Simulation summary

[ωB97M-V//PBE0-D3(BJ) in PySCF] gas-phase reaction CoCl2(NCMe) → CoCl2 + MeCN, NCMe: acetonitrile (remark: this method missed its lab check): bond dissociation enthalpy at 298 K = 80.7 kJ/mol
[ωB97M-V//r²SCAN+rVV10] ZrCp(NMe2)3 adsorbed on α-cristobalite SiO2(101) with 2.4 OSiMe3 and 2.4 OH per nm², coverage 0.61 per nm², intact (remark: not checked against measurements; distant slab atoms move, so it may depend on the cell's size; one of several forms of this termination): adsorption energy (negative if bound) = -0.90 eV
[optB88-vdW//rev-vdW-DF2] Ru(10-11): N2H4* → 2 NH2* (remark: the same calculation in rev-vdW-DF2 missed its lab check): activation barrier from the adsorbed reactant = 0.34 eV, energy of the transition state relative to the gas-phase reactant = -1.46 eV
[optB88-vdW//rev-vdW-DF2] Ti(N(CH3)2)2(NH)Cl adsorbed on N/Ti-terminated TiN(100) (remark: the same calculation in rev-vdW-DF2 missed its lab check): formation energy (against Ti(s), CH4(g), NH3(g), HCl(g) and H2(g)) = -2.79 eV
[RPBE//rev-vdW-DF2] reaction C2* → 2 C* on Si/Ti-terminated C54-TiSi2(131) (axes a < b < c) (remark: not checked against measurements; the surface itself rearranges): reaction energy (each species adsorbed separately) = 0.84 eV
[ωB97M-V/C-PCM//B3LYP-D4] aqueous etch step in which water, assisted by HF, cleaves the Si-Si bond of the Si cluster model Si(OH)3-SiH3, 3 further explicit waters, etchant at 1 mol/L, associative path (remark: this method missed its lab check): Gibbs energy of the reactant complex relative to the separated reactants (25 °C) = 21.9 kJ/mol, Gibbs energy of the intermediate relative to the separated reactants (adduct, 25 °C) = 66.8 kJ/mol, Gibbs energy of the second transition state relative to the separated reactants (Si-Si breaks and 5 H transfers, 25 °C) = 112.4 kJ/mol, Gibbs energy of the product complex relative to the separated reactants (25 °C) = -92.5 kJ/mol
[RPBE//rev-vdW-DF2] CH3CH(CH3)NCH2(ads) → CH3CH(CH3)NCH(ads) + H(ads) on NiAl(110) with mixed Al/Ni termination (remark: not checked against measurements): reaction energy (each species adsorbed separately) = -0.08 eV
[r²SCAN with HSE06 band edges + a polaron self-interaction correction] Al7GaN8 in Cm, point defect Hf_Al, an ordered alloy, on the 4b site with 4 N neighbours at a mean 1.89 Å (remark: this method missed its lab check on levels): zero phonon line (hole capture at charge 0) = 4.51 eV, relaxation energy (hole capture at charge 0) = 0.99 eV, mean phonon energy (hole capture at charge 0) = 73 meV, lower bound on the Huang Rhys factor (hole capture at charge 0) = 13.5, classical barrier to nonradiative capture (hole capture at charge 0) = 3.14 eV, emission width at 300 K (hole capture at charge 0) = 0.67 eV
[RPBE] O grain boundary diffusion along the Σ9 (221)[1-10] symmetric tilt boundary in fcc Rh (remark: the same calculation in r2SCAN missed its lab check): migration barrier of the interstitial O (along [1-10]) = 0.17 eV, migration barrier of the interstitial O (along [11-4]) = 1.38 eV
[RPBE//rev-vdW-DF2] MoOI2 adsorbed on the Mo (111) facet (remark: the same calculation in rev-vdW-DF2 missed its lab check; a bond is so stretched that an adsorbate may be little more than its pieces): adsorption energy (negative if bound) = -5.38 eV, formation energy (against Mo(s), HI(g), H2O(g) and H2(g)) = -4.95 eV
[r2SCAN] amorphous InGaZnO4 of low density (5.53 g/cm³), O atom (bonded to 2 In and 2 Ga; 3.37 Å from the defect) at an O vacancy (charge +2; the missing O was bonded to 2 In and 1 Ga; nearest metals In at 2.4 Å, In at 2.5 Å, Ga at 2.9 Å, Ga at 3.0 Å and Zn at 3.1 Å) (remark: not checked against measurements; a learned potential made the glass; without the cell's charged background, about 0.2 eV higher per unit of positive charge; with the core hole its sign may differ): initial-state O 1s binding-energy shift (relative to its element's mean in the defect-free film) = 0.11 eV, initial-state O 1s binding-energy shift (relative to the same atom without the defect) = -0.02 eV
[B3LYP-D4/C-PCM] the third transition state in the aqueous cleavage of the Ge-Ge bond of GeH2F-GeH3 (a cluster model of germanium) by HF2⁻, 3 further explicit waters, etchant at 1 mol/L, associative path; at this point: H transfer: Ge-Ge distance (bond to the leaving group) = 4.554 Å, magnitude of the imaginary frequency = 730 cm-1
[PBEsol on HSE06 geometries] 4H-silicon carbide, point defect F_C, 4H polytype, charge +2, spin 1/2, on the quasi-cubic site of C, about Cs symmetry, nucleus: Si with 4 C at 1.88 to 1.92 Å, 2.9 Å from the atom with the most spin, mean of 2 alike (remark: this charge is never the stable one; the isotropic part lacks core polarization): isotropic ²⁹Si hyperfine coupling a = -16.3 MHz, axial ²⁹Si hyperfine coupling b (A∥ = a + 2b) = -0.69 MHz
[r²SCAN-D4//ωB97X-D3(BJ)] gas-phase dissociative electron attachment e⁻ + B(SiMe3)Cl2 → B(SiMe3)Cl + Cl⁻ (remark: not checked against measurements): thermochemical threshold energy at 0 K = 1.42 eV
[r2SCAN] wurtzite Al0.67Sc0.33N with Gd on 16.7% of the cation sites, stress-free, one quasi-random Al24Sc16Gd8N48 cell, single domain (remark: the same calculation in r2SCAN+rVV10 missed its lab check): piezoelectric constant d33 = 31.0 pm/V, piezoelectric constant d31 = -11.9 pm/V, piezoelectric constant d15 = -2.9 pm/V, piezoelectric constant d33,f of a clamped film (along c) = 14.45 pm/V
[LAK on r²SCAN geometries] Be-doped InAs (F-43m, 2.8×10²⁰ cm⁻³, 1.56% of In sites substituted), periodic array of neutral dopants, at the undoped r2SCAN+rVV10 lattice, no spin-orbit coupling (remark: not checked against measurements): band velocity relative to the undoped band's (corrected for the array's band folding, at the Fermi surface) = 0.98, spectral weight kept by the unfolded band (at the Fermi surface) = 99 %, share of the band on Be (at the Fermi surface) = 0.2 %, share of the band on the replaced atom before doping (at the Fermi surface) = 0.4 %
[RPBE] 2H-molybdenum disulphide, point defect H_i, 2H polytype, at the measured lattice, charge 0, Cs symmetry, local vibrational mode: the highest of 3, mainly a stretch of S-H: harmonic wavenumber = 1944 cm-1
[LC-ωPBE-D3(BJ)/SMD//B3LYP-D4] the aqueous reaction H2O2 + Si(GeH3)(SiH3)2(SiH2OH) → H2O + Si(GeH3)(SiH3)2(OSiH2OH), undissociated molecules at 1 mol/L in pure water, no explicit solvent (remark: checked against only a few measurements): Gibbs energy of reaction at 25 °C = -487.0 kJ/mol
[ωB97X-D3(BJ)] gaseous Si(NEtMe)(OMe)2, name: (ethylmethylamido)dimethoxosilicon: Si-N distance = 1.715 Å, Si-O distance (center to ligand) = 1.656 Å, smallest N-Si-O angle = 104 degrees, largest N-Si-O angle = 110 degrees, O-Si-O angle = 112 degrees
[HSE06-D3(BJ)//r²SCAN+rVV10 with a ωB97M-V cluster correction] otherwise Cl-covered Si(001)-2×1, reaction SiH2Cl2(g) → SiHCl2* + H* (dissociative adsorption) at the two atoms of one dimer (bare Si and bare Si), 2.36 nm² cell (remark: not checked against measurements): adsorption energy before reaction (negative if bound) = -0.80 eV, reaction energy (from the separated reactants to the product) = -2.36 eV
[harmonic transition-state theory on RPBE//rev-vdW-DF2] splitting of adsorbed SiClF3 into adsorbed SiF3 and one chlorine adatom on the silicon-terminated (10-11) plane of hexagonal MoSi2: log10 of the backward rate constant in s⁻¹ (300 °C, per site at unit coverages) = 2.1, log10 of the reaction probability per collision from the gas (300 °C) = -13.4
[transition-state theory on r²SCAN+rVV10] H-containing amorphous SiOCN (11 at.% H, simulated as Si40O40N18C10H14), reaction Si-O + HF → Si-F + H-O of one molecule with one Si-O bond, at one 1.66 Å bond picked as typical, with the attacked Si bonded to 2 O, 1 N and 1 C, and the leaving O to 2 Si at an angle of 120° to the bond (remark: not checked against measurements; the glass is a bond-switching model; may be several orders of magnitude too high; the attacked bond doesn't fully break; no tunnelling or back reaction): log10 of the rate constant in s⁻¹ (once the molecule is beside the bond, 25 °C) = -15.8, log10 of the rate per bond in s⁻¹ (in equilibrium with the gas at 1 bar, 25 °C) = -15.8
[rev-vdW-DF2] an adlayer of atomic C on Ni-terminated δ-Ni2Si(100) (axes b < a < c), 1.05 nm² cell (remark: not checked against measurements): mean formation energy per adsorbate (1.0 per nm², against CH4(g) and H2(g)) = 2.48 eV
[r²SCAN+rVV10//rev-vdW-DF2] CH3CH2OH adsorbed on W(110) (remark: the same calculation in rev-vdW-DF2 missed its lab check on binding energies): harmonic free energy of adsorption at 10 Pa (200 °C) = 0.07 eV, harmonic free energy of adsorption at 10 Pa (300 °C) = 0.31 eV, harmonic free energy of adsorption at 10 Pa (400 °C) = 0.55 eV
[HSE06] diamond-cubic germanium in Fd-3m, point defect Ge_i, in its lowest form at each charge: change in formation energy at a hydrostatic volume change of -1.5% (charge 0) = 162 meV, change in formation energy at a hydrostatic volume change of +1.5% (charge 0) = -157 meV, change in formation energy at -2% biaxial strain in the (001) plane in the most favourable orientation (charge 0) = 244 meV, change in formation energy at +2% biaxial strain in the (001) plane in the most favourable orientation (charge 0) = -338 meV, change in formation energy at -1% strain under uniaxial stress along [110] in the most favourable orientation (charge 0) = 39 meV, change in formation energy at +1% strain under uniaxial stress along [110] in the most favourable orientation (charge 0) = -120 meV
[r²SCAN-D4//ωB97X-D3(BJ)] gas-phase electron-impact dissociative ionization H2NCH2CH2NH2 + e⁻ → NH2CH2CH2NH⁺ (rearranged) + H + 2e⁻, parent molecule: ethylenediamine: thermochemical threshold energy at 0 K = 9.15 eV
[ωB97X-D3(BJ)] gaseous P(NCO)3, name: tris(isocyanato)phosphine: P-N distance (center to ligand) = 1.695 Å, N-P-N angle = 98 degrees
[PBE0-D3(BJ)//ωB97X-D3(BJ)] gas-phase dissociative ionization e⁻ + MoCl3(PMe3) → MoCl3⁺ + PMe3 + 2 e⁻ (remark: not checked against measurements; a ground state's spin is unsure): thermochemical threshold energy at 0 K = 10.54 eV
[HSE06 ΔSCF on r²SCAN+rVV10 geometries] hydroxylated (-111) surface of monoclinic ZrO2 with 4.5 bridging OH groups per nm², Cl atom (bonded to O and Zr of the surface; accepting an H bond from O) of reacted Cl2 (split into Cl (on Zr) and ClHO (with OH from the slab, on Zr)), coverage 0.75 per nm² (remark: its lab check passed, but had no case like this; other products may be lower; less sure, as electrons probably drifted into a level that the hole pulls down): core-level Cl 2p3/2 binding energy (from the vacuum level of the adsorbate-free surface, calibrated to one measured line) = 205.89 eV
[RPBE//rev-vdW-DF2] Mo(NH)Cl4(ad) → MoNCl4(ad) + H(ad) on β-Mo2N(001) (Mo/N-terminated) (remark: only an estimate, as no saddle converged; further bonds break past the saddle): activation barrier from the adsorbed reactant = 1.60 eV
[LAK + Boltzmann transport with a constant relaxation time] K6ZnBi5 in Pmmn, r2SCAN structure, axes a < c < b (remark: the same calculation in r2SCAN missed its lab check on Hall coefficients for a constant mean free path; without dispersion, so weakly bound layers or chains may lie too far apart; its Fermi surface is small, so slight doping could change this greatly; the mean Hall coefficient's sign depends on the scattering that is assumed; so anisotropic that a polycrystal's value can lie far from the mean; numerically unsure, as it hardly conducts in one direction): ordinary weak-field Hall coefficient at 295 K (negative if electron-like) (field along a) = -575 ×10⁻¹⁰ m³/C, ordinary weak-field Hall coefficient at 295 K (negative if electron-like) (field along b) = -35.2 ×10⁻¹⁰ m³/C, ordinary weak-field Hall coefficient at 295 K (negative if electron-like) (field along c) = -8.91 ×10⁻¹⁰ m³/C, ordinary weak-field Hall coefficient at 295 K (negative if electron-like) (averaged over directions) = -206 ×10⁻¹⁰ m³/C
[r²SCAN on HSE06 geometries] bixbyite indium(III) oxide in Ia-3, point defect Ca_In, charge +1, spin 1, on the In site with 6 O at a mean 2.18 Å, about Ci symmetry (remark: a lower, rearranged state exists): net spin on all the Ca atoms = -0.01 electrons, net spin on all the In atoms = -0.06 electrons, net spin on all the O atoms = 2.06 electrons